Calculated properties

Task: estimate the r2SCAN result for the (001) scheelite-type barium tungstate surface (I4₁/a, no. 88) (12.5-Å-thick slab).
Answer: surface energy 0.45 J/m²